BaSr3Ti4O12 (I4mm)
functional: r²SCAN + spin-orbit coupling
spin splitting of the valence band: 0.00 meV
conduction-band spin splitting: 0.00 meV

KCaVO4 (Cmcm)
functional: r²SCAN + spin-orbit coupling
spin splitting of the valence band: 0.00 meV
coefficient α of the SOC-induced valence-band spin splitting: 0.00 eV Å
conduction-band spin splitting: 0.00 meV
coefficient α of the linear-in-k spin splitting in the conduction band: 0.00 eV Å

RhGeSbO₆ (P3̄1c)
functional: r²SCAN + spin-orbit coupling
spin splitting of the valence band: 0.00 meV
coefficient α of the SOC-induced valence-band spin splitting: 0.00 eV Å
conduction-band spin splitting: 0.00 meV
coefficient α of the linear-in-k spin splitting in the conduction band: 0.00 eV Å

Cs₆HBr₅ (C2/m)
functional: r²SCAN + spin-orbit coupling
spin splitting of the valence band: 0.00 meV
coefficient α of the SOC-induced valence-band spin splitting: 0.00 eV Å
conduction-band spin splitting: 0.00 meV
coefficient α of the linear-in-k spin splitting in the conduction band: 0.00 eV Å

CdNO₄H (P2₁/c)
functional: r²SCAN + spin-orbit coupling
spin splitting of the valence band: 0.00 meV
coefficient α of the SOC-induced valence-band spin splitting: 0.00 eV Å
conduction-band spin splitting: 0.00 meV
coefficient α of the linear-in-k spin splitting in the conduction band: 0.00 eV Å

NZP-type KZr₂As₃O₁₂
functional: r²SCAN + spin-orbit coupling
spin splitting of the valence band: 0.00 meV
coefficient α of the SOC-induced valence-band spin splitting: 0.00 eV Å
conduction-band spin splitting: 0.00 meV
coefficient α of the linear-in-k spin splitting in the conduction band: 0.00 eV Å

C₆H₂PO₂F₅ (P2₁)
functional: r²SCAN + spin-orbit coupling
spin splitting of the valence band: 0.00 meV
conduction-band spin splitting: 0.00 meV

C₇H₁₁N₃O₃ (P1̄)
functional: r²SCAN + spin-orbit coupling
spin splitting of the valence band: 0.00 meV
coefficient α of the SOC-induced valence-band spin splitting: 0.00 eV Å
conduction-band spin splitting: 0.00 meV
coefficient α of the linear-in-k spin splitting in the conduction band: 0.00 eV Å